With GFN1-xTB (tight binding), we obtain for WTiS<sub>2</sub>Se<sub>2</sub> (No. 187) (biaxially strained by -1.2% in the (0001) plane) (remark: doubtful: it relaxed to a cell whose proportions differ from the given one's by over 8%) a density of states within about 0.2 eV of the Fermi energy of 0.822 states/eV per atom, an energy difference ΔE with respect to the unstrained lattice of 3.150 meV/atom and an avg. in-plane stress (+ = tension) of -2.390 GPa.

Calculations on BaCa2Pb (Cmcm) with HSE yield a density of states within about 0.2 eV of the Fermi energy of 0.243 states/eV per atom, a Hill shear modulus of 13.96 GPa, a Hill Young's modulus E<sub>H</sub> of 34.51 GPa, a Voigt-Reuss-Hill Poisson ratio ν<sub>VRH</sub> of 0.236, a polycrystalline longitudinal sound velocity of 3.082 km/s and a transverse elastic wave velocity in the polycrystal of 1.812 km/s.

With LDA, we obtain for RuRh<sub>3</sub>Co<sub>2</sub> (No. 156) a density of states within about 0.2 eV of the Fermi energy of 1.330 states/eV per atom, a near-E<sub>F</sub> spin polarization of -16.04 % and a largest local spin magnetic moment μ<sub>spin</sub> of 1.690 μB.

With r²SCAN, we obtain for Mn6ZnSn (Pm) a density of states within about 0.2 eV of the Fermi energy of 0.579 states/eV per atom, a near-E<sub>F</sub> spin polarization of -2.60 % and a largest local spin magnetic moment μ<sub>spin</sub> of 3.991 μB.